Computed values

Mo3W3Rb2Te6 (space group P-6) / TASK / calculated E_g^dir − E_g (TASK) 0.26 eV
lithium metathioborate (space group Fmmm) / TASK / calculated E_g^dir − E_g (TASK) 0.00 eV
Cs3LiCd2Sn2 (space group C2/m) / TASK / calculated E_g^dir − E_g (TASK) 0.00 eV